{"compound": "amorphous In-Ga-Zn-O (In:Ga:Zn = 3:2:1)", "system": "Zn atom (bonded to 5 O at 1.92 to 2.32 Å), defect-free, quenched sample 4", "method": "LAK on r2SCAN geometries", "remark": "such values missed their lab check; a learned potential made the glass", "⁶⁷Zn quadrupolar coupling constant C_Q [MHz]": -11.5}